DFT results

Crystal  Space group  Functional  Remark  E_f [eV/atom]  measured
AsRhF6  R-3  WC  -  -1.67  -
YInSc2Al2N6  Cm  DFT (r2SCAN)  -  -1.37  -
ordered CaGa0.5Al0.5  Cmcm  DFT-LDA  -  -0.42  -
InGa3Sb4Se4  Cm  rVV10  -  -0.32  -
LuIn2Te2S2  Cm  hybrid DFT (HSE06)  -  -0.89  -
CuNi2AuN  P4/mmm  AM05  -  -0.07  -
AuIn5  P4/mmm  DFT (PBEsol)  -  -0.05  -
BaYCuSe3  Cmcm  SG4  -  -1.60  -
Nb3In  Pm-3n  hybrid DFT (HSE06)  -  -0.04  -
In2O3  C2/m  r2SCAN+D3(BJ)-ATM  doubtful: it includes the strain energy of another functional's geometry  -1.79  In2O3 (bixbyite, Ia-3): formation enthalpy = -926 kJ/mol
CdSnS2  C2/m  DFT (PBEsol)  -  -0.50  -
LaAg2Ga2  I4/mmm  rev-vdW-DF2  -  -0.43  -